Calculated properties

Compound; Case; Functional; Remark; ΔE_vac (adsorbate-covered minus adsorbate-free surface) [eV]
a-SiO₂ (4.1 OH/nm²); adsorbed product of the step O-H* + (O)2Sn(NMe2)2* → (O)3Sn(NMe2)* + HNMe2 (earlier: Sn(NMe2)4 binds at O-H and loses NMe2 as HNMe2, then the grafted group loses NMe2 as HNMe2 to another O-H), coverage 0.69 per nm²; r2SCAN on r2SCAN+rVV10 geometries; "one small patch, and a learned potential made the glass; the surface is metastable, as it has a lower form; the product may have lower forms"; -0.38